Crystal, System, Theory, Remark, "log10 of the site-normalised net rate (s⁻¹) at 150 °C, parallel reactions not considered", "log10 of the site-normalised net rate (s⁻¹) at 250 °C, parallel reactions not considered", "log10 of the site-normalised net rate (s⁻¹) at 350 °C, parallel reactions not considered"
amorphous SiO2 with 4.1 OH per nm², "reaction [C2H2N3]* + HfCl4 → Cl* + [C2H2N3]HfCl3 at a full inhibitor layer of 1,2,4-triazole (bound by triazole + OH* → C2H2N3* + H2O; 3.4 per nm²), less one molecule per cell,, 1.45 nm² cell, gas at 10 Pa", transition-state theory on ωB97M-V//r2SCAN+rVV10, not checked against measurements; one patch of a glass that a learned potential made; the slab has a lower form; with estimated vibrations, -6.9, -3.1, -0.8
clean ruthenium (0001) surface, "reaction [C4H10O3P]H* + RuCp2 → [C4H10O3P]Ru(C5H5)* + CpH (RuCp2 = bis(cyclopentadienyl)ruthenium) at a full inhibitor layer of butylphosphonic acid (bound by BuPO3H2 → PC4H10O3* + ½ H2; 5.7 per nm²), lateral cell area 1.57 nm², under 10 Pa of gas", transition-state theory on rev-vdW-DF2//r2SCAN+rVV10, "not checked against measurements; from a constrained structure, not a true saddle; the final products' energy is unknown; the reference layer relaxed to a lower form; with estimated vibrations", -87.0, -70.4, -59.1
a-Si3N4 with an areal density of 4.3 per nm² for NH2 and 4.3 per nm² for NH, "reaction N-H* + Ru(tmm)(CO)3 → N-Ru(CO)3(tmm·H)* (Ru(tmm)(CO)3 = tricarbonyl(trimethylenemethane)ruthenium) at a full inhibitor layer of acetic acid (bound by AcOH + NH2* → C2H3O2* + NH3; 4.3 per nm²), less one molecule per cell,, lateral cell area 1.16 nm², under 10 Pa of gas", transition-state theory on rev-vdW-DF2//r2SCAN+rVV10, "not checked against measurements; from a constrained structure, not a true saddle; its edge-sharing tetrahedra may be unusually reactive; one patch of a glass that a learned potential made; the product can fall back, so it assumes a further step that takes 1 s; the slab has a lower form; the true top may be higher; with estimated vibrations", -21.3, -19.8, -18.8
OH-terminated amorphous Al2O3 (7.2 OH nm⁻²), "reaction [C4H12NSi]* + Mo(cht)(CO)3 → [C4H12NSi]Mo(cht)(CO)2* + CO (Mo(cht)(CO)3 = tricarbonyl(cycloheptatriene)molybdenum) at a full inhibitor layer of bis(dimethylamino)dimethylsilane (bound by SiMe2(NMe2)2 + H* → SiC4H12N* + C2H7N; 1.8 per nm²), less one molecule per cell,, lateral cell area 1.11 nm², under 10 Pa of gas", transition-state theory on HSE06-D3(BJ)//r2SCAN+rVV10, "not checked against measurements; from a constrained structure, not a true saddle; one patch of a glass that a learned potential made; the constraint may raise the top; the slab has a lower form; with estimated vibrations", -11.9, -10.0, -8.8
clean tungsten (110) surface, "reaction HfI4 → HfI3* + I* at a full inhibitor layer of aniline (bound by aniline → C6H6N* + ½ H2; 2.0 per nm²), less one molecule per cell,, lateral cell area 1.48 nm², under 10 Pa of gas", transition-state theory on optB88-vdW//r2SCAN+rVV10, "not checked against measurements; from a constrained structure, not a true saddle; the product can fall back, so it assumes a further step that takes 1 s; with estimated vibrations", 2.0, 1.8, 1.6
amorphous HfO2 with 6.7 OH per nm², "reaction O-H* + HfCl4 → O-HfCl3* + HCl at a full inhibitor layer of benzenethiol (bound by PhSH + OH* → C6H5S* + H2O; 4.2 per nm²), 1.19 nm² cell, gas at 10 Pa", transition-state theory on rev-vdW-DF2//r2SCAN+rVV10, "not checked against measurements; from a constrained structure, not a true saddle; one patch of a glass that a learned potential made; other bonds change too; with estimated vibrations", -19.0, -15.6, -13.3